With DFT (r2SCAN), we obtain for W migration by the interstitial mechanism in HfZrO4 (Pc) (ordered ferroelectric, charge +6) (remark: r2SCAN's barrier changed by -1.08 eV from the smaller supercell to the larger, so it may not be converged in the cell's size; In r2SCAN a form with the displaced host atom further from the guest, or the host further rearranged, lies up to 0.8 eV below the lowest compact form; The r2SCAN search in 96 sites also met a path whose top is at only about 2.0 eV) a migration barrier (along [0 0 1]) of 2.64 eV, a upper bound on the migration barrier (within the (0 1 0) plane) of 2.77 eV and a upper bound on the migration barrier (in all three dimensions) of 4.34 eV. Calculations on Ba vacancy in Ba2(BO3)Br (P-3m1) (site 2d at 1/3 2/3 0.07) with r²SCAN with HSE06 band edges (remark: further charges may be stable) yield a unpaired electrons (charge -1) of 1 and a unpaired electrons (charge -2) of 0.00. With DFT (r2SCAN), we obtain for the (001) surface of FeMo2S4 (C2/c) (ending in half a plane of Fe over S) a moment within spheres of topmost atoms (Fe) of 3.06 μB. With DFT (r2SCAN), we obtain for the (001) surface of SrGa2As2 (P2/m) (ending in Ga over As and Sr, from the bulk band edges) an electron affinity of 2.80 eV. With r²SCAN+rVV10 with HSE06 band edges, we obtain for an As antisite on the Al site in AlAs4In3 (P-43m) (growth conditions most conducive to defect formation) a formation energy with Fermi level at valence band top (charge +2) of 0.40 eV, a formation energy with Fermi level at valence band top (charge +1) of 0.74 eV, a formation energy with Fermi level at valence band top (charge 0) of 1.47 eV and a formation energy with Fermi level at valence band top (charge -1) of 3.21 eV. With DFT (r2SCAN), we obtain for vacancy-mediated As diffusion on the P sublattice in InP (q=-1) (remark: this method missed its lab check) a migration barrier (in all three dimensions) of 2.15 eV. Calculations on a random alloy of CrNbB3 (Cmcm) with DFT (r2SCAN) yield a mixing energy of 62.7 meV/atom, an interaction parameter of 0.627 eV per shared site, a density of 6.39 g/cm³ and a volume above Vegard's law of 2.6 %. Calculations on a missing Zn atom in BeSe4Zn3 (I-42m) (at (0, 0, 0), Wyckoff 2a) with hybrid DFT (HSE06) yield a transition level above valence band (-1/-2) of 0.85 eV and a transition level below conduction band (-1/-2) of 2.12 eV.